Task: estimate the rVV10 result for Nb3VO10 (space group Pm) (remark: doubtful: the cell and its end members may not have kept one structure).
Answer: mixing enthalpy with respect to Pmmn V$_{2}$O$_{5}$ and Pmmn Nb$_{2}$O$_{5}$ 13.23 meV/atom